Formula	Space group	Case	Functional	Remark	Bulk elastic modulus [GPa]	experiment
NbCr$_{4}$Mo$_{2}$	R-3m	-	MACE-MPA-0 (machine-learned potential)	-	263	-
BaPtIrSi$_{2}$	I-4m2	-	MACE-MPA-0 (machine-learned potential)	doubtful: it relaxed to a cell whose proportions differ from the given one's by over 8%	64	-
ordered Sn$_{0.75}$Ge$_{0.25}$O$_{2}$	C222	-	r2SCAN meta-GGA	-	172	-
ordered NaIn$_{0.5}$Ga$_{0.5}$Te$_{2}$	Amm2	-	MACE-MPA-0 (machine-learned potential)	-	22	-
TaFe2	Fd-3m	-	GGA-PBEsol	-	199	-
BaPrAlO$_{4}$	I4mm	-	SevenNet-l3i5 (machine-learned potential)	doubtful: it relaxed to a cell whose proportions differ from the given one's by over 8%	114	-
TeOCl4	I4/m	-	r2SCAN+rVV10	-	25	-
CaFe$_{2}$C$_{2}$	I4/mmm	-	PET-OMat-S (machine-learned potential)	-	113	-
CaPt$_{6}$B$_{2}$	P6/mmm	-	PET-OMAD-S (machine-learned potential)	-	176	-
YSiO	R-3m	-	SevenNet-0 (machine-learned potential)	-	96	-
Ba$_{2}$HgSe$_{2}$F$_{2}$	P-4m2	-	r2SCAN meta-GGA	-	49	-
rock-salt indium nitride	Fm-3m	-	r2SCAN meta-GGA	-	186	bulk modulus 163 GPa (rock-salt, high-pressure phase, zero-pressure value, energy-dispersive XRD)
Mg$_{6}$GeO$_{8}$	Fm-3m	-	GGA-PBEsol	-	145	-
OsS$_{2}$Cl$_{12}$	C2/m	-	rVV10	-	11	-
CuAg$_{4}$Zn$_{4}$	I4/mmm	in the AuAg$_{4}$Zn$_{4}$ lattice	GGA-PBEsol	-	91	-
Rb$_{2}$PdNiH$_{6}$	P-3m1	in the K$_{2}$PdNiH$_{6}$ lattice	r2SCAN meta-GGA	-	41	-